First-principles data

BaSi2-type barium digermanide, Bi atom occupying a Ge lattice site (Bi_Ge) (site 1 of 3), 1/32 substitution / rev-vdW-DF2 (remark: doubtful: it includes the strain energy of another functional's geometry) / substitution energy E_sub: 0.47 eV
rhombohedral trinickel carbide, F atom occupying a C lattice site (F_C), 1/8 substitution / DFT (PBEsol) / substitution energy E_sub: 0.84 eV
RbLi2BiCl6 (R-3), Si substituting for Bi, 1 in 4 / r²SCAN+rVV10 (remark: doubtful: it includes the strain energy of another functional's geometry) / substitution energy E_sub: 1.49 eV
AlGa4P3Sb2 (Cm), Ge atom occupying a Ga lattice site (Ge_Ga) (site 2 of 4), 1/12 substitution / HSE06 hybrid DFT (remark: doubtful: it includes the strain energy of another functional's geometry) / substitution energy E_sub: 1.69 eV
Ni2In3 (P-3m1), Cu substituting for In (11-fold site), 1 in 18 / MACE-MPA-0 (machine-learned potential) / substitution energy E_sub: 0.49 eV
MoNbZrN3 (P-3m1), Sn atom occupying a Mo lattice site (Sn_Mo), 1/8 substitution / HSE06 hybrid DFT / substitution energy E_sub: 2.98 eV
TaRhNiZn (I-4m2), Ti substituting for Ta, 1 in 8 / DFT (PBEsol) / substitution energy E_sub: -0.83 eV
Mg3CdZn2S6 (R3m), O substituting for S (site 5 of 6), 1 in 18 / r²SCAN+D3(BJ) (remark: doubtful: it includes the strain energy of another functional's geometry) / substitution energy E_sub: -0.89 eV